Task: estimate the PET-OMAD-S (machine-learned potential) result for ZrMgNa2SeS3 (C2/m, monoclinic) (C2/m ordering, 50% unlike pairs).
Answer: formation energy -1.43 eV per atom

Task: estimate the PBEsol+D3 result for γ-N.
Answer: volume 19.2 Å³/atom

Q: What does rev-vdW-DF2 give for AlGa3Se2S2 (P3m1, trigonal) (-1.2% axial strain in the [1-100] direction)?
A: The harmonic mean of the directional hole effective masses is 0.375 m_e, the elastic strain energy is 1.045 meV atom⁻¹ and the uniaxial stress (tension positive) is -1.118 GPa.

Task: estimate the MS-B86bl result for Al4CuRu (C2/m, monoclinic) (under uniaxial strain of +3% in the [100] direction, other dimensions fixed).
Answer: density of states N(E) averaged over approximately E_F ± 0.2 eV 0.235 states/eV per atom

Task: estimate the r²SCAN result for Sn6Ge5Si (P3m1, trigonal) (under biaxial strain of -1.6% in the (0001) plane).
Answer: volume 27.9 Å³/atom

Task: estimate the GGA-PBEsol result for YPdAu4 (Cmcm).
Answer: transverse acoustic velocity v_T in polycrystalline form 1.381 km s⁻¹ and Debye temperature (elastic) 177.8 K

Q: What does TM give for TiHgCdSe4 (I-4, tetragonal)?
A: The formation energy is -0.55 eV per atom.

Task: estimate the LAK result for V2MgO5 (Cmcm, orthorhombic) (P = 12 GPa).
Answer: largest on-site spin moment 1.017 μB